First-principles data

compound	system	theory	remark	total energy relative to the wurtzite structure [meV per formula unit]
zinc blende GaN with Ca on 25% of the cation sites and Nb on 12.5% of the cation sites	stress-free, one quasi-random Ga30Ca12Nb6N48 cell	LDA	not checked against measurements	37.0
sphalerite-structure BeO:Mg (50 at.% of cations)	σ = 0, single SQS configuration, Be24Mg24O48	PBEsol	not checked against measurements	69.0
Be-Si co-doped h-BN-like GaN (12.5% Be, 12.5% Si of cation sites), constrained to be planar	σ = 0, single SQS configuration, Ga36Be6Si6N48	r2SCAN	not checked against measurements	471.6
zinc-blende phase of Al0.67Sc0.33N in which hafnium substitutes for 2.08% of the cations and carbon for 2.08% of the anions	σ = 0, single SQS configuration, Al31Sc16HfCN47	r2SCAN	not checked against measurements	109.6